Calculated properties

According to HSE06+BSE, rhombohedral Li2YO6I in No. 148 (at 4 GPa) has an EB of the lowest-lying direct exciton of 1.598 eV, a photon energy of the first optically allowed exciton resonance of 4.375 eV and a refractive index at 589 nm including excitonic effects of 1.952.

According to DFT-PBEsol, LiBaScP2 in I-4m2 has a bulk modulus of 49 GPa.

At the PET-OMat-S (machine-learned potential) level, MgZn4S3Te2 in Imm2 (+2% uniaxial strain along [100], other dimensions held) shows a strain energy of 2.769 meV per atom and a σ (uniaxial, tension positive) of 1.776 GPa.

At the r²SCAN+SOC level, ZrRu2In in Cmmm shows an average volume per atom of 16.9 Å^3/atom.